Calculated properties

We ran r2SCAN+rVV10//rev-vdW-DF2 on the reaction H2* → 2 H* on Al/Ni-terminated NiAl(110) precovered with 8.5 CH3 per nm² (0.94 nm² cell) (remark: the same calculation in rev-vdW-DF2 missed its lab check on clean surfaces' barriers; DFT didn't follow the whole path) and found that its reaction barrier measured from the adsorbed reactant is 0.89 eV, its reverse barrier height, E_b,rev, from products at infinite separation on the surface is 1.40 eV and its saddle-point energy with respect to the gaseous reactant is 0.84 eV.

We ran rev-vdW-DF2 on the surface reaction MoOCl4_ads → MoOCl3_ads + Cl_ads on Mo(110) with 8.0 × 10¹⁴ cm⁻² of preadsorbed Cl (A = 1.12 nm²) (remark: this method missed its lab check on clean surfaces' barriers; the layer rearranges into a higher form than its reference, and a lower one may exist; only an estimate, as no saddle converged) and found that its reverse barrier height, E_b,rev, from products at infinite separation on the surface is 0.65 eV.